Computed values

[MACE-MPA-0 (machine-learned potential)] HfTa3Se5O3 in Pmm2 (remark: doubtful: the cell and its end members may not have kept one structure): mixing energy relative to HfTa3O8 and HfTa3Se8 in the Pmmm structure = 92.03 meV/atom